First-principles data

When ordered ZrSe1.5S1.5 in Pm, no. 6 is calculated with r2SCAN+rVV10, the modulus of rigidity is 21 GPa and the Young's modulus of elasticity is 53 GPa. When Ba3SrTa2O9 in P63/m is calculated with r2SCAN meta-GGA, the modulus of rigidity is 39 GPa and the Young's modulus of elasticity is 102 GPa. When BaCu2O4 in I41/a is calculated with r2SCAN+U, the modulus of rigidity is 31 GPa and the Young's modulus of elasticity is 85 GPa. When PtSnTe in P2_13, no. 198 is calculated with r2SCAN meta-GGA, the modulus of rigidity is 61 GPa and the Young's modulus of elasticity is 153 GPa. We ran r2SCAN meta-GGA on W3B2 in P4/mbm and found that its modulus of rigidity is 196 GPa and its Young's modulus of elasticity is 495 GPa. When MgV8O20 in Pm, no. 6 is calculated with r2SCAN+rVV10, the modulus of rigidity is 37 GPa and the Young's modulus of elasticity is 92 GPa. We ran r2SCAN meta-GGA on Li5Mg2Ag5 in C2/m, no. 12 and found that its modulus of rigidity is 20 GPa and its Young's modulus of elasticity is 53 GPa. We ran r2SCAN meta-GGA on LaScZn4 in P6/mmm and found that its modulus of rigidity is 45 GPa and its Young's modulus of elasticity is 112 GPa. When ZrTaC2 in R-3m, no. 166 is calculated with GGA-PBEsol, the modulus of rigidity is 209 GPa and the Young's modulus of elasticity is 505 GPa. We ran r2SCAN meta-GGA on MgFeAl5 in P4/mmm, no. 123 and found that its modulus of rigidity is 59 GPa and its Young's modulus of elasticity is 144 GPa. We ran r2SCAN meta-GGA on Zr2Rh3Pd3 in Pmmm and found that its modulus of rigidity is 96 GPa and its Young's modulus of elasticity is 248 GPa. When Cu3Ti4O12 in Immm is calculated with r2SCAN+U, the modulus of rigidity is 112 GPa and the Young's modulus of elasticity is 289 GPa. When Sc3GaC in Pm-3m, no. 221 is calculated with r2SCAN+rVV10, the modulus of rigidity is 95 GPa and the Young's modulus of elasticity is 222 GPa. We ran r2SCAN meta-GGA on Sc5Co2 in C2/c, no. 15 and found that its modulus of rigidity is 23 GPa and its Young's modulus of elasticity is 63 GPa. We ran r2SCAN+rVV10 on MgCd2S3 in Cmc2_1, no. 36 and found that its modulus of rigidity is 17 GPa and its Young's modulus of elasticity is 47 GPa. We ran r2SCAN+rVV10 on sulvanite-type copper vanadium telluride and found that its modulus of rigidity is 22 GPa and its Young's modulus of elasticity is 56 GPa. When Rb2NaVOF5 in I4mm, no. 107 is calculated with r2SCAN+U, the modulus of rigidity is 28 GPa and the Young's modulus of elasticity is 71 GPa. When ScAl2CON in R-3m is calculated with r2SCAN meta-GGA, the modulus of rigidity is 135 GPa and the Young's modulus of elasticity is 327 GPa. We ran r2SCAN meta-GGA on ScHf3 in P6_3/mmc, no. 194 and found that its modulus of rigidity is 61 GPa and its Young's modulus of elasticity is 150 GPa. When RhZn7 in Fm-3m, no. 225 is calculated with r2SCAN meta-GGA, the modulus of rigidity is 45 GPa and the Young's modulus of elasticity is 121 GPa. We ran r2SCAN meta-GGA on ErZn2 in Imma and found that its modulus of rigidity is 49 GPa and its Young's modulus of elasticity is 121 GPa. When Pr2N in P-3m1, no. 164 is calculated with r2SCAN meta-GGA, the modulus of rigidity is 18 GPa and the Young's modulus of elasticity is 48 GPa. When TaGa2 in I41/amd is calculated with r2SCAN meta-GGA, the modulus of rigidity is 71 GPa and the Young's modulus of elasticity is 183 GPa. We ran r2SCAN+rVV10 on AgCu2SbS4 in I-42m, no. 121 and found that its modulus of rigidity is 20 GPa and its Young's modulus of elasticity is 56 GPa. We ran r2SCAN+rVV10 on Ga2BiSb in I-42d and found that its modulus of rigidity is 30 GPa and its Young's modulus of elasticity is 75 GPa. We ran r2SCAN meta-GGA on Li4BaP2 in R-3m, no. 166 and found that its modulus of rigidity is 33 GPa and its Young's modulus of elasticity is 78 GPa. When infinite-layer SrFeO2 in P4/mmm, no. 123 is calculated with r2SCAN+U, the modulus of rigidity is 68 GPa and the Young's modulus of elasticity is 170 GPa. When rock-salt LaSb in Fm-3m is calculated with r2SCAN meta-GGA, the modulus of rigidity is 33 GPa and the Young's modulus of elasticity is 82 GPa. When LiNi2O4 in Imma, no. 74 is calculated with r2SCAN+U, the modulus of rigidity is 68 GPa and the Young's modulus of elasticity is 177 GPa. We ran r2SCAN meta-GGA on CuTlAs in P4/nmm and found that its modulus of rigidity is 9 GPa and its Young's modulus of elasticity is 24 GPa. We ran r2SCAN+rVV10 on LuNiGa in Pnma and found that its modulus of rigidity is 38 GPa and its Young's modulus of elasticity is 102 GPa. We ran r2SCAN+U on V4Mo2O13 in P1, no. 1 and found that its modulus of rigidity is 49 GPa and its Young's modulus of elasticity is 119 GPa.